Simulation summary

## an O vacancy with added F near the interface of amorphous HfO2 on monolayer WS2, 1.1 Å into the amorphous HfO2 from interface 1
HSE06+D3(BJ) results
remark: one site in one model; the defect moves or rebonds away from this site; a lower structure may be missing; not checked against measurements
binding energy (positive if bound) relative to interstitial F 5.1 Å into the amorphous HfO2 (Fermi level at the VBM of monolayer WS2): 1.93 eV
binding energy (positive if bound) relative to interstitial F 5.1 Å into the amorphous HfO2 (Fermi level at mid-gap of monolayer WS2): 1.93 eV
binding energy (positive if bound) relative to interstitial F 5.1 Å into the amorphous HfO2 (Fermi level at the CBM of monolayer WS2): 1.93 eV